First-principles data

| Formula | Case | Functional | Remark | Result |
|---|---|---|---|---|
| SiO<sub>2</sub>(101) (α-cristobalite, 4.9 single silanols/nm²) | band of the Hf-N stretch of N bonded to two C and Hf (mixed with the rock of CH3 bonded to N; symmetric N-C stretch of CH3 bonded to N; one mode per cell) at the reacting site after the step O-H* + HfCp(NMe2)3 → O-Hf(NMe2)3* + CpH, 1.6 nm² cell | rev-vdW-DF2 | not checked against measurements; the product may have lower forms | out-of-plane IR intensity per cell 7.9 km/mol |
| vacuum-separated HfO<sub>2</sub> (101) slab containing 6 cation planes and constructed from the tetragonal structure (space group P42/nmc) | indexed on a 3.6 × 3.6 × 5.2 Å cell, bare, doped with 2 Y for Hf and 1 O vacancy per 45 Å² cell, dopants in the middle layers | r2SCAN+rVV10 | not checked against measurements; the doped film is only metastable | mean doping-induced bond-vector change in cation layer 1 from the surface, averaged over both faces 0.19 Å; mean doping-induced bond-vector change in cation layer 2 from the surface, averaged over both faces 0.28 Å; mean doping-induced bond-vector change in cation layer 3 from the surface, averaged over both faces 0.23 Å |